Calculated properties

Ti2TaRu5B2 [P4/mbm] by r2SCAN → NN Ru–B separation 2.18 Å, NN Ta–Ru separation 2.61 Å, NN Ti–B separation 2.66 Å
K3GdGe3O8(OH)2 [Pnma] by r2SCAN → effective hole mass parallel to a 1.0 m0, hole mass parallel to the c-axis 18 m0
HfTiZn4 [Pmmm] by r2SCAN → mean Ti spin moment together with the spin it induces in its surroundings 0.87 μB
BaSr2Te3 [P-3m1] by r2SCAN with spin–orbit coupling → r2SCAN+SOC band gap 1.75 eV